First-principles data

Q: What does DFT-LDA give for monoclinic SnBiSbTe4 (P2_1/m) (remark: without LO-TO splitting)?
A: The top optical phonon is 154 cm-1.